DFT results

Compound & Symmetry & Method & Remark & Enthalpy of formation [eV/atom] \\
\hline
tetragonal NaInI$_{4}$ & I$\bar{4}$ & DFT-LDA & doubtful: it relaxed to a cell whose proportions differ from the given one's by over 8% & -1.0 \\
kiddcreekite Cu$_{6}$SnWS$_{8}$ & - & PET-MAD-S 1.6 (machine-learned potential) & - & -0.5 \\
orthorhombic La$_{2}$CdPbO$_{4}$Br$_{2}$ & Amm2 & r2SCAN meta-GGA & - & -2.4 \\
monoclinic Mg$_{4}$VPAs$_{6}$ & Cm & WC & doubtful: it includes the strain energy of another functional's geometry & -0.2 \\